DFT results

According to dielectric-dependent range-separated hybrid r²SCAN, substitutional defect Cu_Se in an unsupported 2H-MoSe2 sheet one monolayer thick has a thermodynamically stable charge state with the Fermi level at mid-gap of 0.00 e, a maximum stable charge state of 1 e and a most negative stable charge state of -1 e. According to dielectric-dependent range-separated hybrid r²SCAN, S adatom on free-standing monolayer 2H-WSe2 (remark: a charge is only barely stable) has a thermodynamically stable charge state with the Fermi level at mid-gap of 0.00 e, a maximum stable charge state of 0.00 e and a most negative stable charge state of -1 e. At the dielectric-dependent range-separated hybrid r²SCAN level, Te on S's site in free-standing monolayer 2H-WS2 shows a thermodynamically stable charge state with the Fermi level at mid-gap of 0.00 e and a q of the only stable charge state of 0.00 e. At the dielectric-dependent range-separated hybrid r²SCAN level, an adatom of S on free-standing monolayer 2H-MoS2 (remark: a charge is only barely stable) shows a thermodynamically stable charge state with the Fermi level at mid-gap of 0.00 e, a maximum stable charge state of 1 e and a most negative stable charge state of 0.00 e. At the HSE level, a lateral Se divacancy within one Se sublayer of suspended monolayer InSe shows a thermodynamically stable charge state with the Fermi level at mid-gap of 0.00 e, a maximum stable charge state of 2 e and a most negative stable charge state of -1 e. According to HSE, N on Te's site beside a vacancy of Te across the layer in free-standing monolayer 2H-MoTe2 has a thermodynamically stable charge state with the Fermi level at mid-gap of 0.00 e, a maximum stable charge state of 1 e and a most negative stable charge state of -1 e.